First-principles data

1. monoclinic K6PbGeSe6 (Cm, no. 8): DFT-PBEsol mean electron effective mass 0.50 electron masses
2. tetragonal Rb2MgI4 (I4/mmm, no. 139): DFT (LDA) mean electron effective mass 0.40 electron masses
3. La2Te3 (R-3c): r²SCAN+D3(BJ) mean electron effective mass 0.96 electron masses
4. Al3B2P3As2 (R3m): DFT-PBEsol mean electron effective mass 0.35 electron masses
5. tetragonal AgBiF4 (I41/amd, no. 141): DFT-PBEsol mean electron effective mass 1.10 electron masses
6. tetragonal LiCdPTe4 (I-4, no. 82): optB88-vdW mean electron effective mass 0.78 electron masses
7. orthorhombic SrGa2Se2Te2 (Cccm, no. 66): DFT-PBEsol mean electron effective mass 0.31 electron masses
8. rhombohedral CsRb2Au3Bi2 (R-3m, no. 166): DFT-r2SCAN mean electron effective mass 0.31 electron masses
9. orthorhombic Ga3AlP2N2 (Cmm2, no. 35): AK13 mean electron effective mass 0.19 electron masses
10. trigonal Zn2SiO4 (zinc orthosilicate) (P-3m1, no. 164): vdW-DF-cx mean electron effective mass 0.32 electron masses
11. monoclinic K3Y2LuTe6 (C2/m, no. 12): DFT-HSE06 (remark: doubtful) mean electron effective mass 0.47 electron masses
12. AuN2Te (P-1): optB88-vdW mean electron effective mass 0.85 electron masses
13. rhombohedral Cd4ZnSTe4 (R3m, no. 160): DFT-HSE06 mean electron effective mass 0.13 electron masses
14. monoclinic ScAlB2N4 (Pm, no. 6): AM05 mean electron effective mass 2.05 electron masses
15. SrCaMgP2 (Cmc21): DFT (LDA) mean electron effective mass 0.32 electron masses
16. Rb2AuI (R3m): mTASK mean electron effective mass 0.90 electron masses